Computed values

1. Mg2MnBr6 (P-31m): HSE theoretical energy gap 4.8 eV
2. Ag2HgGeTeS3 (P1): GW (G0W0 from r2SCAN) theoretical energy gap 1.3 eV
3. Rb2LiDyBr6 (P4/mmm): r2SCANh theoretical energy gap 2.5 eV
4. Ba2Sr8Mg (C2/m), (100) surface, 8.3 Å film: GGA-PBEsol theoretical energy gap 0.0 eV
5. InGa3Al2As6 (C2), (100) surface, 18.2 Å film: HSE theoretical energy gap 1.5 eV
6. CoNi2Se4 (C2/m), (001) surface, 15.9 Å film: BEEF-vdW theoretical energy gap 0.0 eV
7. BaLiBiTe3 (P21/m): HSE theoretical energy gap 1.8 eV
8. MgNi2Cu3 (R-3m), (0001) surface, 18.8 Å film: BEEF-vdW theoretical energy gap 0.0 eV
9. SnPtGe (F-43m), (110) surface, 8.8 Å film: HISS theoretical energy gap 0.0 eV
10. Au5Ag2In3 (C2/c): HSE theoretical energy gap 0.0 eV
11. MnFe4 (R-3m), (0001) surface, 4.0 Å film: HSE theoretical energy gap 0.0 eV
12. BaPtTe (P63/mmc): DFT-LDA theoretical energy gap 0.0 eV
13. Ag5RhCo6Al4 (Fmm2): HSE theoretical energy gap 0.0 eV
14. VMnFeGa (F-43m), (110) surface, 6.0 Å film: GGA-PBEsol (remark: doubtful) theoretical energy gap 0.0 eV
15. FeIrCo4 (Pmmm): GGA-PBEsol (remark: not the ground state) theoretical energy gap 0.0 eV
16. Zr2Si (I4/mmm), (100) surface, 3.9 Å film: r²SCAN theoretical energy gap 0.0 eV; vs experimental value: bulk Zr2Si (tetragonal, I4/mcm): band gap 0 eV (metallic, no gap)
17. Ta6W5Mo (Immm): r²SCAN theoretical energy gap 0.0 eV
18. InGa3Te2Se2 (P1): B3LYP theoretical energy gap 1.4 eV
19. Ca4Mg3 (R-3): HSE theoretical energy gap 0.0 eV
20. Ti2V3C4 (C2/m), (001) surface, 19.0 Å film: HISS theoretical energy gap 0.0 eV
21. Ta8Mo (I4/mmm), (101) surface, 12.3 Å film: HSE theoretical energy gap 0.0 eV
22. Ca5Au4Ge (P4/mmm), (110) surface, 10.0 Å film: HISS theoretical energy gap 0.0 eV
23. Ba4Ag2N, thin film exposing the (010) face, about 12 Å thick (on the ordered crystal's own axes), with Pb for the outermost Ba: HSE theoretical energy gap 0.0 eV
24. ScHf2Zr3N6 (C2/m): HISS theoretical energy gap 0.0 eV
25. Eu2H3Br (P-3m1), (11-20) surface, 7.9 Å film: HSE theoretical energy gap 1.7 eV
26. Nb4B2SnS (P-6m2), (11-20) surface, 6.6 Å film: DFT-LDA theoretical energy gap 0.0 eV
27. Ti2InN (R3m), (11-20) surface, 9.1 Å film: r2SCAN+SOC theoretical energy gap 0.0 eV; vs experimental value: bulk Ti2InN (Cr2AlC type, P63/mmc): band gap 0 eV (a metal, no gap)
28. In2Ga3AsSb4 (Imm2): HISS theoretical energy gap 0.6 eV
29. Zn2CdHg4STe6 (Cm): HSE theoretical energy gap 0.6 eV
30. CaBi (P63/mmc), (10-10) surface, 16.8 Å film: HSE theoretical energy gap 0.0 eV
31. HfTiNi2 (R-3m), (11-20) surface, 6.2 Å film: HSEsol theoretical energy gap 0.0 eV
32. Mn6Ge2P (P-62m), (10-10) surface, 21.9 Å film: r²SCAN theoretical energy gap 0.0 eV